Sn3Si3Ge2 (P1) by SevenNet-0 (machine-learned potential) => mixing energy relative to Sn3Ge5 and Sn3Si5 in the R3 structure -1.448 meV/atom